Q: What does vdW-DF2 give for the point defect Ga_Si (site 1 of 2) in Ti₂SiMoC₄ in P3m1 (1 in every 6 substituted) (remark: doubtful: it includes the strain energy of another functional's geometry)?
A: The substitution energy is 0.5 eV.

Q: What does PET-OMat-S (machine-learned potential) give for the point defect Si_Ge (next to 4 Ir and 5 Ni) in Ni₃IrGe₂ in Pmc2₁ (1 in every 8 substituted)?
A: The substitution energy is -1.0 eV.